Simulation summary

## LaLuS3 [Cmcm]
r²SCAN results
formation enthalpy: -2.5 eV atom⁻¹